GGA-PBEsol gives W incorporated on the Nb sublattice in SrNbIr$_2$Al [I-4m2] (sublattice concentration 1/5) a substitution energy of 0.92 eV. r²SCAN+SOC predicts that the (001) surface of LaPtGe2 [Cmcm] (8.8 Å film) (remark: doubtful: it includes the strain energy of another functional's geometry) has a surface energy of 1.01 J/m2. mBEEF gives a (100) slab of FrCdP [P4/nmm] (slab thickness = 20.2 Å) an ionization potential of 3.15 eV. HSEsol gives a (010) slab of ScIn$_2$N$_3$ [Immm] (slab thickness = 4.6 Å) an ionization potential of 4.64 eV. GGA-PBEsol predicts that Mg$_2$RhAl$_3$ [P6$_3$/mmc] has an elastic constant C33 of 190.0 GPa, an elastic constant C44 of 53.43 GPa, a Poisson's ratio (Hill average) of 0.277, a longitudinal speed of sound in a polycrystal of 6.499 km/s, a transverse speed of sound in a polycrystal of 3.610 km/s and an elastic Debye temperature of 468.9 K. r²SCAN+rVV10 gives a (100) slab of Sr$_2$Sb [I4/mmm] (slab thickness = 12.4 Å) a work function of 2.67 eV. rev-vdW-DF2 gives ordered Ba$_{0.5}$Sr$_{0.5}$As$_2$F$_8$ [C2/m] a formation energy of -2.64 eV/atom. r²SCAN predicts that a neutral Mo monovacancy (next to 4 S and 2 Te) in ordered MoS$_{1.5}$Te$_{0.5}$ [C2/m] (supercell size: 24 atoms) has a computed gap between filled and empty levels of 0.149 eV. r²SCAN predicts that Cl incorporated on the Te sublattice in chalcopyrite CuGaTe$_2$ [I-42d] (sublattice concentration 1/16) has a lattice constant a of 6.051 Å, a lattice constant c of 12.07 Å, a mean distance from the doped site to its 4 nearest neighbours of 2.854 Å and a change in volume per atom of 1.052 %. LDA gives Ga substituting for V in Mg2VO4 [Fd-3m] (1 in 4) a density of states within about 0.4 eV of the Fermi level of 0.296 states/eV per atom, a spin polarisation near the Fermi level of 81.08 %, a net spin moment of the cell of 2.007 μB and a largest spin moment on one atom of 0.710 μB. MACE-MPA-0 (machine-learned potential) predicts that Ca$_2$Pd$_3$Si [R-3m] has a shear modulus (Hill average) of 41.68 GPa, a Young's modulus (Hill average) of 109.2 GPa, an elastic constant C11 of 160.4 GPa, an elastic constant C12 of 57.50 GPa, an elastic constant C13 of 61.60 GPa and an elastic constant C33 of 180.9 GPa. OFR2 gives Co3AuN [Pm-3m] a volume of 10.9 Å³/atom. r²SCAN predicts that the (11-20) surface of Co6Pd [R-3m] (5.0 Å film) has a density of states within about 0.2 eV of the Fermi level of 0.832 states/eV per atom, a spin polarisation near the Fermi level of -64.13 % and a largest spin moment on one atom of 2.152 μB. r²SCAN predicts that ordered Hf$_{0.25}$Zr$_{0.25}$Ti$_{1.5}$Ge [Amm2] has a volume of 17.1 Å³/atom. r²SCAN predicts that As incorporated on the Ge sublattice (site 1 of 2) in ordered Y$_4$Ge$_{2.5}$Sn$_{0.5}$ [I-4] (sublattice concentration 1/10) has a lattice constant a of 8.936 Å, a lattice constant c of 8.874 Å, a mean distance from the doped site to its 8 nearest neighbours of 3.087 Å and a change in volume per atom of -0.419 %. HSE12s predicts that a (010) slab of Nb$_3$WMo$_6$ [P2$_1$/m] (slab thickness = 6.7 Å) (remark: doubtful: it includes the strain energy of another functional's geometry) has a surface energy of 3.31 J/m2. GGA-PBEsol predicts that Nb$_2$W$_2$MoC$_5$ [P3m1] has a density of states within about 0.4 eV of the Fermi level of 0.421 states/eV per atom. optB88-vdW predicts that a (101) slab of AgPbSeF [P4/nmm] (slab thickness = 11.2 Å) has an electron affinity of 4.13 eV. vdW-DF2 predicts that the (010) surface of WSnS3Te [Imm2] (8.7 Å film) (remark: doubtful: it includes the strain energy of another functional's geometry) has a surface energy of 0.13 J/m2. HSE predicts that the (110) surface of Ir2Sn3 [C2/c] (10.3 Å film) has a density of states within about 0.2 eV of the Fermi level of 0.365 states/eV per atom. LDA predicts that P incorporated on the Se sublattice (site 5 of 5) in Mg$_2$Cd$_4$Se$_5$Te [P1] (sublattice concentration 1/20) (remark: doubtful: it includes the strain energy of another functional's geometry) has a substitution energy of 2.34 eV. optB88-vdW gives C incorporated on the N sublattice in BN [F-43m] (sublattice concentration 1/27) (remark: doubtful: it includes the strain energy of another functional's geometry) a substitution energy of 4.98 eV. r²SCAN+D3(BJ) predicts that Ag$_2$Cu$_4$AsPS$_8$ [Pm] (remark: doubtful: it includes the strain energy of another functional's geometry) has an energy of mixing from AgCu2PS4 and AgCu2AsS4 in the Pmn21 structure of 1.589 meV/atom. HSE gives S incorporated on the Se sublattice (next to 3 Li, 2 Mn and 1 Sc) in Li$_2$ScMnSe$_4$ [P2/m] (sublattice concentration 1/16) a density of states within about 0.4 eV of the Fermi level of 0.161 states/eV per atom, a spin polarisation near the Fermi level of 96.27 %, a net spin moment of the cell of 16 μB and a largest spin moment on one atom of 4.216 μB.